Within r²SCAN ΔSCF on r²SCAN+rVV10 geometries, a Br atom (bonded to Ti; one of 4 alike) of intact adsorbed TiBr4 on α-cristobalite SiO2(101) with 2.4 OSiMe3 and 2.4 OH per nm² (coverage 0.61 per nm²) (remark: not checked against measurements; one of several forms of this termination) is found to have a core-level Br 3d5/2 binding-energy shift (relative to Br bonded to Ti in gaseous TiBr4) of -1.93 eV, an initial-state part of the Br 3d5/2 shift (relative to Br bonded to Ti in gaseous TiBr4) of -1.03 eV and a final-state (screening) part of the Br 3d5/2 shift (relative to Br bonded to Ti in gaseous TiBr4) of -0.90 eV.

A Br atom (in Br3Ti; bonded to Ti, and to Si of the surface; one of 2 alike) of reacted TiBr4 (split into Br3Ti (on Co and Si) and Br (on Co and Si)) on bare CoSi2(111), ending in a Si-Co-Si trilayer (coverage 0.91 per nm²) was studied in r²SCAN ΔSCF on r²SCAN+rVV10 geometries (remark: not checked against measurements; other products may be lower), where its core-level Br 3d5/2 binding-energy shift (relative to Br bonded to Ti in gaseous TiBr4, after adding the adsorbate-free surface's work function) equals -1.95 eV, its initial-state part of the Br 3d5/2 shift (relative to Br bonded to Ti in gaseous TiBr4, after adding the adsorbate-free surface's work function) equals 0.44 eV and its final-state (screening) part of the Br 3d5/2 shift (relative to Br bonded to Ti in gaseous TiBr4, after adding the adsorbate-free surface's work function) equals -2.39 eV.

A Br atom (bonded to Hf, and to Ti of the surface; one of 4 alike) of intact adsorbed HfBr4 on hydroxylated (001) face of anatase-phase TiO2 bearing 4.7 terminal OH groups per square nanometer (adsorbed at an areal density of 0.78/nm²) was studied in PBEsol ΔSCF on r²SCAN+rVV10 geometries (remark: not checked against measurements; the real surface's full reconstruction is left out), where its core-level Br 3d5/2 binding-energy shift (relative to Br bonded to Hf in gaseous HfBr4) equals -2.05 eV.

Within r²SCAN ΔSCF on r²SCAN+rVV10 geometries, a Br atom (bonded to 3 Mo of the surface; one of 3 alike) of reacted SiBr4 (split into BrSi (on Mo) and 3 × Br (on Mo)) on bare Mo(110) (coverage 0.89 per nm²) (remark: not checked against measurements; other products may be lower) is found to have a core-level Br 3d5/2 binding-energy shift (relative to Br bonded to Si in gaseous SiBr4, after adding the adsorbate-free surface's work function) of -2.26 eV, an initial-state part of the Br 3d5/2 shift (relative to Br bonded to Si in gaseous SiBr4, after adding the adsorbate-free surface's work function) of 0.58 eV and a final-state (screening) part of the Br 3d5/2 shift (relative to Br bonded to Si in gaseous SiBr4, after adding the adsorbate-free surface's work function) of -2.84 eV.